DFT results

## GaAlPAs (Pmm2), Zn substituting for Ga, 1 in 8
PET-MAD-S 1.6 (machine-learned potential) results
ΔE_sub: 0.52 eV

## Na2AgIn3S6 (C2/m), P substituting for S (site 2 of 2), 1 in 18
GGA-PBE results
remark: doubtful
net spin magnetic moment per cell: 0.003 Bohr magnetons
maximum local spin moment: 0.001 Bohr magnetons

## (10-10)-oriented HfN surface (P63/mmc), film 5.5 angstroms in thickness
GGA-PBE results
surface energy: 1.96 J m⁻²

## In2Al3P3As2 (R3m), (11-20) surface, 6.1 Å film
revPBE+D3(BJ) results
IP: 5.24 eV

## (110)-oriented TaRu2Al surface (P4/mmm), film 4.4 angstroms in thickness
r²SCAN results
remark: doubtful: it includes the strain energy of another functional's geometry
surface energy: 2.54 J m⁻²

## CdZn4S5 (I-4m2), (100) surface, 7.8 Å film
DFT-LDA results
IP: 6.19 eV

## (100)-oriented β-Ga2O3 surface, film 18.2 angstroms in thickness
r²SCAN results
IP: 7.40 eV

## ordered W0.5Mo0.5Se2 (Pmma), freestanding sheet, 1-layer-thick film
r2SCAN+D3(BJ) results
harmonic average of the effective mass of holes over crystal directions: 0.507 mₑ